* ordered Sn0.5Si0.5O2 (No. 14), uniaxially strained by +1% along [100]: TPSS conduction-band effective mass 0.28 m_0
* AsK4PZn (No. 160), uniaxial [11-20] strain of +3%, laterally clamped: PBEsol conduction-band effective mass 0.25 m_0
* In2P2Sr (No. 194): SCAN conduction-band effective mass 0.10 m_0
* ordered Zr0.5Ti0.5O2 (No. 65), +2% (001) biaxial strain, out-of-plane dimension fixed: PBEsol (remark: doubtful) conduction-band effective mass 0.92 m_0
* soda niter (NNaO3), uniaxially strained by -0.5% along [11-20]: PBE conduction-band effective mass 2.40 m_0
* ordered CdSe0.25Te0.75 (No. 8), biaxially strained by +1.2% in the (100) plane: mBJ conduction-band effective mass 0.16 m_0
* Al2N4ScY (No. 25), biaxially strained by -0.75% in the (100) plane: PBEsol conduction-band effective mass 0.34 m_0
* LiAsO3 (R-3c): mBJ conduction-band effective mass 0.62 m_0
* O6Pb2SnZr (No. 99): r2SCAN conduction-band effective mass 0.35 m_0
* AlB3N4 (No. 6): GFN1-xTB (tight binding) conduction-band effective mass 0.59 m_0
* N8PbSi5 (No. 166): r2SCAN conduction-band effective mass 0.30 m_0
* ordered SrZr0.5Ti0.5O3 (No. 25), at a pressure of 4 GPa: WC conduction-band effective mass 1.29 m_0
* AlCl3 (No. 12), biaxially strained by -1.2% in the (001) plane: PBE+D3(BJ) conduction-band effective mass 1.03 m_0
* InN4Sc2Y (No. 119): PBE conduction-band effective mass 0.31 m_0
* LaLuAl2O6 (R32): PBE conduction-band effective mass 1.83 m_0
* Ge2PbSe4Sn (No. 6), biaxially strained by +1.5% in the (001) plane: LDA conduction-band effective mass 0.26 m_0
* GeHfO4 (No. 65), biaxially strained by -1% in the (001) plane: LAK conduction-band effective mass 0.39 m_0
* tetragonal ZrOS (P4/nmm), +0.75% biaxial strain in the (001) plane: PBE conduction-band effective mass 0.44 m_0
* LaO4Ta (No. 115), fixed LuTaO4 cell: AM05 conduction-band effective mass 0.71 m_0
* ordered SnHf0.5Zr0.5O3 (No. 123): AM05 (remark: doubtful) conduction-band effective mass 0.25 m_0
* chalcopyrite GeP2Zn: r²SCAN+D3(BJ) conduction-band effective mass 0.36 m_0
* Cs2I6PbSn (No. 123): r²SCAN+rVV10 conduction-band effective mass 0.13 m_0
* ordered In0.5Al0.5N (No. 156), uniaxially strained by +2.25% along [1-100]: PBEsol conduction-band effective mass 0.14 m_0
* ordered Sc0.5Al0.5N (No. 166), biaxially strained by -1% in the (0001) plane: PBE conduction-band effective mass 0.33 m_0
* Zn2SeTe (P3m1), -1% biaxial strain in the (10-10) plane: PBE conduction-band effective mass 0.08 m_0
* Al2BaO6Zr (No. 155): PBEsol conduction-band effective mass 1.00 m_0
* HfO2 (Pnma): PBE conduction-band effective mass 0.61 m_0
* C2GeTi (No. 186): LDA conduction-band effective mass 0.53 m_0
* Cs2InScH6 (Fm-3m), on the lattice of Cs2InAlH6: r2SCAN conduction-band effective mass 0.72 m_0
* ordered SnS0.6Se0.4 (No. 44), fixed Pb5S3Se2 cell: PBE (remark: doubtful: the gap is so narrow that the bands may be inverted) conduction-band effective mass 0.15 m_0
* O6Sn5 (No. 14): rev-vdW-DF2 conduction-band effective mass 0.68 m_0
* ordered InGa0.5Al0.5O3 (No. 8), biaxially strained by -2.4% in the (100) plane: PBEsol conduction-band effective mass 0.24 m_0